Simulation summary

W4Fe2Ge in I4/mmm by r2SCAN => volume 15 Å³/atom
LaFeSnO5 in C2/m by r2SCAN+U+rVV10 => computed least direct gap 2.43 eV
K2LiIrH6 in Fm-3m by HSE06 => computed band gap 3.9 eV
Fe3Ga5O12 in R3 by r2SCAN => shear modulus 95 GPa, Young's modulus 249 GPa